| formula | symmetry | system | functional | remark | result |
|---|---|---|---|---|---|
| amorphous InGaO_x (In/Ga = 1/5) | - | Ga atom (bonded to 5 O; to 4 O without the defect; 3.92 Å from the defect) at an O vacancy (charge +2; the missing O was bonded to 1 In and 2 Ga; nearest metals In at 1.9 Å, Ga at 2.0 Å, Ga at 2.6 Å, Ga at 2.7 Å and In at 3.3 Å) | HSE06 on r2SCAN geometries | such values missed their lab check; a learned potential made the glass; includes a lasting rearrangement of the glass | ⁷¹Ga C_Q -28.3 MHz |
| amorphous In-Ga-Zn oxide (In:Ga:Zn = 1:3:2) | - | Zn atom (bonded to 4 O at 1.92 to 2.03 Å), defect-free, quenched sample 6 | LAK on r2SCAN geometries | such values missed their lab check; a learned potential made the glass | C_Q(⁶⁷Zn) 14.3 MHz |
| Al3 Ni2 | P-3m1 | Zn diffusion via vacancies, on the Ni sublattice, in a pair with one Ni vacancy | optB86b-vdW on r2SCAN geometries | the same calculation in r2SCAN missed its lab check; an upper bound | Q at fixed vacancy concentration 2.61 eV |
| tantalum | Im-3m | Fe on Ta's site at the top of the slip by 1/2[1-11] on (110) | DFT-r2SCAN | not checked against measurements | E<sub>seg</sub> at the site nearest the fault plane, negative for binding -0.022 eV; change in fault energy per 1% of sites, estimated for a dilute random solid solution 1.3 mJ/m² |